r2SCAN gives Y4GaSi3 (Cm, #8) a theoretical density of 4.752 g/cm³, a mean nearest-neighbor separation of 2.742 Å, a unit cell dimension a of 8.603 Å, a b-axis lattice constant of 7.781 Å, a c lattice constant of 5.738 Å and an interaxial angle β in the conventional cell of 112.0 degrees. HSE06 predicts that ordered Zn0.25Cd0.75Se0.25S0.5Te0.25 (Cm, #8) has a theoretical density of 5.146 g/cm³, a mean nearest-neighbor separation of 2.531 Å, a unit cell dimension a of 15.82 Å, a b-axis lattice constant of 4.227 Å, a c lattice constant of 7.329 Å and an interaxial angle β in the conventional cell of 117.5 degrees.